beta-trisilicon tetranitride [P6<sub>3</sub>/m], Gd<sub>Si</sub> defect by r2SCAN meta-GGA (remark: this charge state isn't settled) → gadolinium Bader net charge at a total defect charge of +2 2.03 e, gadolinium Bader net charge at a total defect charge of +1 2.01 e
hafnium zirconate [Cmmm], Gd<sub>Zr</sub> defect by r2SCAN meta-GGA → gadolinium Bader net charge at a total defect charge of -1 2.22 e